Calculated properties

When an ordered monolayer of the carboxylic acid C12H24O3 (R-COOH → RCOO* + ½ H2, R = 11-hydroxyundecyl) on clean Mo(110) (areal density 4.09 nm⁻², 2-molecule supercell) is calculated with rev-vdW-DF2 (remark: not checked against measurements), the WF of the uncoated surface is 4.84 eV.

When an ordered monolayer of the sulfonic acid C10H5F17O3S (R-SO3H → RSO3* + ½ H2, R = 1H,1H,2H,2H-perfluorodecyl) on clean Cu(111) (areal density 3.64 nm⁻², 2-molecule supercell) is calculated with optB88-vdW on rev-vdW-DF2 geometries (remark: not checked against measurements; noisy by about 0.05 eV), the WF of the uncoated surface is 5.06 eV.

We ran optB88-vdW on rev-vdW-DF2 geometries on an ordered monolayer of the thiol C8H18S (R-SH → RS* + ½ H2, R = octyl) on clean Ir(111) (areal density 5.24 nm⁻², 1-molecule supercell) (remark: not checked against measurements; noisy by about 0.05 eV) and found that its WF of the uncoated surface is 5.77 eV.

We ran optB88-vdW on rev-vdW-DF2 geometries on an ordered monolayer of the phosphonic acid C18H39O3P (R-PO(OH)2 → RPO3H* + ½ H2, R = octadecyl) on bare Ta(110) (3.72 molecules per nm², 2 per cell) (remark: not checked against measurements; noisy by about 0.05 eV) and found that its WF of the uncoated surface is 4.99 eV.